DFT results

intermediate in the aqueous cleavage of the Si-O bond of Si(C2H5)(CH3)2-OSiH3 (a cluster model of a silylated oxide or low-k film) by OH⁻, 3 further explicit waters, etchant at 1 mol/L, associative path; at this point: adduct by ωB97M-V/SMD//B3LYP-D4 → Wiberg bond index of the Si–O bond to the leaving group 0.47, intrinsic atomic orbital (IAO) charge on the Si center 1.51 e, IAO charge on the leaving O -1.05 e
the sixth intermediate in the aqueous cleavage of the Si-O bond of Si(NH2)2(OH)-OSiH3 (a cluster model of silicon oxynitride) by H3PO4 with H3O⁺, 3 further explicit waters, etchant at 1 mol/L, its parts already together, associative path; at this point: adduct by ωB97M-V/SMD//B3LYP-D4 → Wiberg bond index of the Si–O bond to the leaving group 0.56, intrinsic atomic orbital (IAO) charge on the Si center 1.79 e, IAO charge on the leaving O -1.01 e